Simulation summary

vdW-DF-cx predicts that a neutral Pd interstitial in CaPd4Al6 in P-6m2 (33-atom cell) has a density of states within about 0.4 eV of the Fermi energy of 0.328 states/eV per atom.

r2SCAN predicts that a Sb dopant on a Sn site (SbSn) (site 1 of 2) in Sn₂ReMoS₈ in P1, triclinic (site fraction 1/6) has a density of states within about 0.4 eV of the Fermi energy of 0.281 states/eV per atom.